Simulation summary

r2SCAN predicts that ordered ZnSiP$_{1.5}$Sb$_{0.5}$ [#5] (remark: without LO-TO splitting) has a highest zone-center phonon frequency of 472 cm⁻¹.

PBEsol predicts that half-Heusler HfPtGe [#216] (pressure: 5 GPa) (remark: without LO-TO splitting) has a highest zone-center phonon frequency of 194 cm⁻¹.

PBEsol predicts that In3BPSb3 [R3m] (remark: without LO-TO splitting) has a highest zone-center phonon frequency of 529 cm⁻¹.

r2SCAN gives ordered In$_{0.6}$Al$_{0.4}$P$_{0.8}$Sb$_{0.2}$ [#160] (biaxially strained by +3% in the (0001) plane) (remark: without LO-TO splitting) a highest zone-center phonon frequency of 431 cm⁻¹.

r2SCAN predicts that ordered Mg$_{0.5}$Hg$_{0.5}$S [#156] (+2.25% axial strain in the [1$\bar{1}$00] direction) (remark: without LO-TO splitting) has a highest zone-center phonon frequency of 356 cm⁻¹.

HSE06 predicts that Sc3CuO [Pm-3m] (remark: without LO-TO splitting) has a highest zone-center phonon frequency of 466 cm⁻¹.

HSE06 gives SrCuSn [P63/mmc] (on the lattice of SrCuGe) (remark: without LO-TO splitting) a highest zone-center phonon frequency of 268 cm⁻¹.

PET-MAD-S 1.6 (machine-learned potential) gives Nb$_{2}$W$_{3}$Mo$_{4}$ [#164] (biaxially strained by -1% in the (0001) plane) (remark: without LO-TO splitting) a highest zone-center phonon frequency of 224 cm⁻¹.

r2SCAN predicts that Ga$_{4}$BAs$_{5}$ [#82] (remark: without LO-TO splitting) has a highest zone-center phonon frequency of 559 cm⁻¹.

PET-MAD-S 1.6 (machine-learned potential) gives ordered In$_{0.5}$Al$_{0.25}$Ga$_{0.25}$Te [#121] (remark: without LO-TO splitting) a highest zone-center phonon frequency of 332 cm⁻¹.

MACE-MPA-0 (machine-learned potential) gives MoTaAlC [#187] (remark: without LO-TO splitting) a highest zone-center phonon frequency of 478 cm⁻¹.

HSE06 gives Cu$_{3}$Sn$_{4}$ [#12] (in the Au$_{3}$Sn$_{4}$ lattice) (remark: without LO-TO splitting) a highest zone-center phonon frequency of 130 cm⁻¹.